Computed values

crystal; symmetry; case; functional; work function [eV]
B6C; R-3m, #166; (10-11) surface plane, half a layer of C termination above C; r2SCAN; 4.9
ZrTiTe4; P2/m; (001) surface, ending in 2 Te over ZrTi; r²SCAN+rVV10; 5.0
V4CP2; P-62m, #189; (11-20) surface plane, 2 V termination above 3 P; r2SCAN; 4.5
Mg23La6C; Fm-3m, #225; (111) surface plane, 3 La termination above 3 Mg; r2SCAN; 3.2
GaAuCu2Te4; I-42m, #121; (101) surface plane, Te termination above Cu, Te and Ga; r²SCAN+rVV10; 5.4
RuTiSi; Pnma, #62; (100) surface plane, Ti termination above Ru; r2SCAN; 3.2
Nb5Ge; Cmmm, #65; (110) surface plane, Ge termination above Nb; r2SCAN; 4.5
Ga8Ge; Fmmm; (011) surface, ending in 3 Ga over 3 Ga; r2SCAN; 4.3
tetragonal Mn3Ge; I4/mmm; (001) surface, ending in MnGe over 2 Mn; r2SCAN; 4.0
Hf3Cu4Si2; P-62m; (10-10) surface, ending in Cu over Si; r2SCAN; 4.5
CuIrCo2Zr8; C222, #21; (010) surface plane, half a layer of Zr termination above 2 Zr; r2SCAN; 3.2
Al3Ir; P6_3/mmc, #194; (0001) surface plane, Al termination above IrAl; r2SCAN; 3.7
Sc3IrGa3Ge2; P-62m; (0001) surface, ending in Ga3Ge2 over Sc3Ir; r2SCAN; 5.0
rock-salt lanthanum monoselenide; -; (111) surface plane, Se termination above La; r²SCAN+rVV10; 5.3
UCoGa; P-62m; (0001) surface, ending in U3Co over Co2Ga3; r2SCAN; 3.4
copper(I) phosphate; I-42m, #121; (101) surface plane, Cu termination above O; r2SCAN; 5.0
Zn2AuCa5; I4/mcm, #140; (101) surface plane, half a layer of Ca termination above Ca and Zn; r2SCAN; 2.8
W2CoB2; Immm; (001) surface, ending in half a plane of CoB2 over W; r2SCAN; 5.2
Au3PdLa2Ge4; P4mm, #99; (100) surface plane, LaAu2Ge2 termination above LaPdAuGe2; r2SCAN; 4.2
Ni2SrGe2; I4/mmm, #139; (001) surface plane, Sr termination above Ge; r2SCAN; 2.6
Rh2LaCaN2; P-4m2, #115; (100) surface plane, half a layer of CaLaN termination above Rh2N; r2SCAN; 2.2
InNi2Tb2; Cmmm, #65; (010) surface plane, half a layer of In termination above Tb; r2SCAN; 4.3
IrRh3La2; R-3m, #166; (10-11) surface plane, La termination above Rh2Ir; r2SCAN; 1.9
SnPd5As; P4/mmm, #123; (100) surface plane, half a layer of Pd2Sn termination above Pd3As; r2SCAN; 4.3